CH4N2Se (space group Pmc21), at 3 GPa | HSE06+D3 (remark: doubtful: two programs disagree under rVV10) | cell length b: 5.595 Å | c lattice constant: 6.827 Å
Ga4S3Se (space group C2/m), C2/m-type order, 44% pairs of dissimilar atoms | r2SCAN+D3(BJ) | heat of formation: -0.78 eV/atom
CdLa2O6Pt (space group R-3), ε_[1-100] = +2.4%, uniaxial | r²SCAN | E_strained − E_unstrained: 2.798 meV atom⁻¹ | σ (uniaxial, tension positive): 2.866 GPa
AgHf3Mn2 (space group P4/mmm) | r²SCAN | heat of formation: -0.04 eV/atom
Co2MnPb (space group Fm-3m), +1.5% [001] uniaxial strain, lateral dimensions fixed | MS-B86bl | electronic DOS in a window of about ±0.2 eV centered on the Fermi energy: 0.618 states/eV per atom | average Fermi velocity: 3.968 10⁵ m/s | spin polarisation in the vicinity of the Fermi level: -4.38 % | maximum site-projected spin moment: 3.528 μ_B | E_strained − E_unstrained: 1.725 meV atom⁻¹ | σ (uniaxial, tension positive): 2.872 GPa
CaZrSO6 (space group P312) | PET-OMat-S (machine-learned potential) | V/N: 12.4 Å3/atom
InTa7 (space group Cmmm), 9 GPa | r²SCAN | maximum first-shell bond length around indium: 3.353 Å | volume change: -4.395 %
GaNiRu2Zr4 (space group R-3m) | r²SCAN | V/N: 17.5 Å3/atom
SSeZr (space group Pmn21) | EV93 | harmonic average of the effective mass of holes over crystal directions: 0.355 mₑ
Al2As3Ga4Sb3 (space group P3m1), under biaxial strain of +3% in the (0001) plane, other dimensions fixed | N12-SX | theoretical energy gap: 0.19 eV
CaRhS3 (space group Cmcm) | r²SCAN | electronic DOS in a window of about ±0.2 eV centered on the Fermi energy: 0.717 states/eV per atom
SnTaSe4 (space group C2/m) | vdW-DF-C09 | electronic DOS in a window of about ±0.2 eV centered on the Fermi energy: 0.397 states/eV per atom
CsBe4As3 (space group P4/mmm) | PBEsol | harmonic average of the effective mass of holes over crystal directions: 0.245 mₑ
Cr2TaNbC4 (space group P2/m) | MACE-MPA-0 (machine-learned potential) | shear modulus (VRH average): 149.6 GPa | E_Hill: 380.2 GPa | ν_H: 0.271 | speed of sound (longitudinal, polycrystalline): 7.270 km s⁻¹ | transverse wave speed c_T in a polycrystalline solid: 4.073 km s⁻¹ | elastic Debye temperature θ_D: 630.5 K
C2Pb2Ta3Ti (space group P3m1) | rMS-RPBEl | theoretical energy gap: 0.00 eV
Al8As3Sb5 (space group R3m), R3m order with 38% unlike pairs | r²SCAN | energy difference ΔE with respect to the R3m arrangement having 25% dissimilar-atom pairs: 1.068 meV atom⁻¹